DFT results

Calculations on dissociation of adsorbed RuF₅ into RuF₄* and F* on the Ru/Si-terminated (110) surface of CsCl-type RuSi at a Cl precoverage of 6.2 nm⁻² (lateral cell area: 0.97 nm²) with RPBE//rev-vdW-DF2 (remark: the saddle has no imaginary mode on a rigid slab; the surface itself rearranges; the search may have missed a lower arrangement of the layer) yield a transition-state energy relative to the gas-phase reactant of -0.66 eV and a transition-state energy relative to that on the clean surface, both referenced to the gas phase of 1.51 eV.

Calculations on the reaction Ni(EtCp)2* → Ni(EtCp)* + (EtCp)* on Al/Ni-terminated NiAl(110) precovered with 11.0 H per nm² (lateral cell area: 1.64 nm²) with rev-vdW-DF2 (remark: this method missed its lab check on clean surfaces' barriers; any barrier to entering the layer is left out) yield a transition-state energy relative to the gas-phase reactant of -0.28 eV.